Calculated properties

| Crystal | Symmetry | Case | Theory | Remark | Result |
|---|---|---|---|---|---|
| Ti2Fe2Rh2InAl | P-4m2, no. 115 | - | hybrid DFT (HSE06) | doubtful | calculated Eg (direct) 0.972 eV |
| 1T-VTe2 | P-3m1 | - | rev-vdW-DF2+SOC | - | electronic density of states near the Fermi level (within about 0.2 eV) 0.749 states/eV per atom; largest local spin magnetic moment μ_spin 0.809 Bohr magnetons; largest single-atom μ_orb (magnitude) 0.011 Bohr magnetons |
| GaAl4As4Sb | Imm2, no. 44 | under biaxial strain of -0.75% in the (001) plane | LC-ωPBE | doubtful: the k-mesh, or the interpolation on it, may be too coarse | calculated Eg (direct) 7.376 eV |
| AlV3C2N2 | P-6m2 | - | DFT (PBEsol) | - | density 5.400 g/cm^3; mean nearest-neighbor separation 2.074 Å; lattice parameter along the a axis 2.807 Å; lattice parameter c 10.45 Å; ⟨d⟩ from the Al site to its 6 NNs 2.067 Å |